First-principles data

ZrCoGe2 (P4/nmm, No. 129) was studied in r²SCAN+rVV10, where its bulk modulus equals 121 GPa.
TiTa3N4 (Pm-3m, No. 221) was studied in r2SCAN meta-GGA, where its bulk modulus equals 341 GPa.
Ag2BeSnS4 (I-4, No. 82) was studied in r2SCAN meta-GGA, where its bulk modulus equals 66 GPa.
Li2CaSiO4 (I-42m) was studied in r2SCAN meta-GGA, where its bulk modulus equals 103 GPa.
Within r2SCAN meta-GGA, Ta4CN (P-3m1, No. 164) is found to have a bulk modulus of 281 GPa.
Within r²SCAN+rVV10, Ge2Se3 (R-3m, No. 166) is found to have a bulk modulus of 40 GPa.
Li2ZnNb4O12 (P1, No. 1) was studied in r2SCAN meta-GGA, where its bulk modulus equals 120 GPa.
Within r²SCAN+rVV10, RbCd4P3 (P4/mmm, No. 123) is found to have a bulk modulus of 35 GPa.